DFT results

## amorphous SiBCN with 8% H (modelled as Si28B24N54C8H10), reaction Si-N + HF → Si-F + H-N of one molecule with one Si-N bond, at one 1.8 Å bond picked for a low transition state, with the attacked Si bonded to 3 N and 1 C, and the leaving N to 3 Si at angles of 100° and 107° to the bond
PBE0-D3(BJ) on r²SCAN+rVV10 geometries results
remark: the glass is a bond-switching model; this glass's gap and easiest reactions may be those of defects
calculated Γ-point band gap of the cell before the molecule is introduced: 4.30 eV
calculated zone-centre energy gap of the cell before the neighbouring molecule reacts: 4.35 eV

## porous organosilicate glass (SiCOH) with two methyl groups to three Si (modelled as Si27C18O45H54), reaction Si-O + H2 → Si-H + H-O of one molecule with one Si-O bond, at one 1.62 Å bond picked for a low transition state, with the attacked Si bonded to 3 O and 1 C, and the leaving O to 2 Si at an angle of 136° to the bond
PBE0-D3(BJ) on r²SCAN+rVV10 geometries results
remark: the glass is a bond-switching model
calculated Γ-point band gap of the cell before the molecule is introduced: 7.70 eV
calculated zone-centre energy gap of the cell before the neighbouring molecule reacts: 7.72 eV
calculated band gap Eg at Γ for the transition structure: 6.20 eV
calculated Eg (supercell, Γ, product state): 7.16 eV

## amorphous SiOCN with 11% H (modelled as Si40O40N18C10H14), reaction Si-O + NH3 → Si-NH2 + H-O of one molecule with one Si-O bond, at one 1.68 Å bond picked for a low transition state, with the attacked Si bonded to 2 O, 1 N and 1 C, and the leaving O to 2 Si at an angle of 153° to the bond
r²SCAN+rVV10 results
remark: the glass is a bond-switching model
calculated Γ-point band gap of the cell before the molecule is introduced: 4.68 eV
calculated zone-centre energy gap of the cell before the neighbouring molecule reacts: 4.66 eV
calculated Eg (supercell, Γ, product state): 4.68 eV

## amorphous Ta2O5, reaction Ta-O + NH3 → Ta-NH2 + H-O of one molecule with one Ta-O bond, at one 2.04 Å bond picked for a low transition state, with the attacked Ta bonded to 6 O, and the leaving O to 2 Ta at an angle of 159° to the bond
PBE0-D3(BJ) on r²SCAN+rVV10 geometries results
remark: a learned potential made the glass; the attacked bond doesn't fully break; a higher saddle may lie on the way
calculated band gap Eg at Γ for the transition structure: 5.60 eV

## borophosphosilicate glass with three B and two P to 14 Si (modelled as Si28B6P4O75), reaction P-O + HF → P-F + H-O of one molecule with one P-O bond, at one 1.56 Å bond picked for a low transition state, with the attacked P bonded to 4 O, and the leaving O to 1 P and 1 Si at an angle of 147° to the bond
PBE0-D3(BJ) on r²SCAN+rVV10 geometries results
remark: the glass is a bond-switching model; the highest of 3 saddles; the H passes by way of another atom; a higher saddle may lie on the way
calculated band gap Eg at Γ for the transition structure: 7.63 eV

## Hf₂Si₂O₅N₂ with an amorphous structure, reaction Si-N + HF → Si-F + H-N of one molecule with one Si-N bond, attack on Si bonded to 3 O and 1 N, at one 1.69 Å bond chosen for a low-energy TS, the leaving N linked to 1 Si and 3 Hf with angles of 95°, 97° and 138° to that bond
PBE0-D3(BJ) on r²SCAN+rVV10 geometries results
remark: a learned potential made the glass; the molecule falls apart with no barrier; the attacked bond doesn't fully break
calculated Eg (supercell, Γ, product state): 5.00 eV

## amorphous silicon oxyfluoride (SiOF) whose F atomic fraction is 7% (represented by Si₃₆F₈O₆₈), reaction Si-O + HCl → Si-Cl + H-O of one molecule with one Si-O bond, at one 1.59 Å bond picked as typical, with the attacked Si bonded to 1 F and 3 O, and the leaving O to 2 Si at an angle of 153° to the bond
PBE0-D3(BJ) on r²SCAN+rVV10 geometries results
remark: the glass is a bond-switching model; the attacked bond doesn't fully break
calculated band gap Eg at Γ for the transition structure: 7.04 eV
calculated Eg (supercell, Γ, product state): 7.56 eV

## hydrogenated amorphous silicon carbide (SiC:H) with 42% H (modelled as Si40C44H60), reaction Si-C + H2 → Si-H + H-C of one molecule with one Si-C bond, at one 1.89 Å bond picked as typical, with the attacked Si bonded to 4 C, and the leaving C to 2 H and 2 Si at angles of 105°, 107° and 115° to the bond
PBE0-D3(BJ) on r²SCAN+rVV10 geometries results
remark: the glass is a bond-switching model; the highest of 2 saddles
calculated band gap Eg at Γ for the transition structure: 4.19 eV